Computed values

When a short-circuited Pt(111)/wurtzite AlN(0001)/Pt(111) capacitor (8 cation planes thick, fcc Pt strained to fit the film, abrupt single-domain model, with 1/3 N removed for each outermost cation at its top interface, polarized toward the top interface) is calculated with PBEsol on r2SCAN+rVV10 geometries (remark: not checked against measurements; an electrode reconstructed; an electrode reconstructed in the reference capacitor; includes any change in the interface's reconstruction), the energy change from the stoichiometric interface (relative to N2 at 0 K, uncorrected) is 2.88 eV per N removed.